1. CaInGa intermetallic [P63mc, No. 186]: r2SCAN shear modulus 41.0 GPa, Young's modulus 96.5 GPa, Poisson ratio 0.18, density 5.19 g/cm³, hydrostatic bulk modulus 48.6 GPa, universal anisotropy index 0.22
2. magnesium rhodium platinum germanide Mg4RhPtGe2 [P-6m2, No. 187]: r2SCAN elastic constant (C11) 218 GPa, elastic constant (C12) 107 GPa, elastic constant (C13) 34.4 GPa, elastic constant (C33) 146 GPa, elastic constant (C44) 55.9 GPa